At the LAK on r2SCAN geometries level, a Zn atom (bonded to 5 O; 3.90 Å from the defect) at an O vacancy holding one H (charge -1; as H on metal; the missing O was bonded to 1 Ga and 3 Zn; nearest metals Zn at 2.0 Å, Ga at 2.2 Å, Zn at 2.5 Å, Zn at 2.5 Å and Zn at 2.7 Å) in amorphous InGaZnO4 of low density (5.53 g/cm³) (remark: such values missed their lab check; a learned potential made the glass; it may ionize in a larger cell; metals trap two of the electrons, and in HSE06 such forms are almost never as stable as charge +1) shows an electric quadrupole interaction constant C_Q(⁶⁷Zn) of -27.5 MHz.